First-principles data

| formula | space group | case | method | remark | change in unrelaxed cleavage energy per Si atom with respect to the pristine crystal [eV] | maximum traction under rigid separation (estimated at the r2SCAN peak-traction opening) [GPa] | estimated change in peak cohesive stress (σ_max − σ_max,pure)/σ_max,pure at the r2SCAN peak-traction opening [%] |
|---|---|---|---|---|---|---|---|
| Cu | Fm-3m | cleavage through a sheet of Si on Cu sites in the (100) plane, 3.92 Si per nm² or 1 per 4 primitive cells of the plane, neutral cell, cut between atomic planes 1.79 Å apart | PBEsol on rescaled r2SCAN geometries | not checked against measurements | -0.21 | 24.2 | -2.8 |